First-principles data

## Sc2Ge2Te5 (P-3m1, No. 164), neutral missing Te atom (next to 3 Ge and 3 Sc), 36 atoms per supercell, pure elements as reference
rev-vdW-DF2 results
formation energy: 2.49 eV